rhombohedral ordered Ga0.4Al0.6P(11-20) surface (space group R3m, rhombohedral), 5.8 Å thick film
functional: DFT-PBEsol
electron affinity (EA): 5.20 eV

tetragonal Zr2TiGeO8 (space group I-4, tetragonal), neutral zirconium self-interstitial (Zr_{i}), 24-atom supercell
functional: DFT-r2SCAN
remark: doubtful: two programs disagree under PBEsol
calculated largest spacing between adjacent energy levels near the Fermi level: 2.442 eV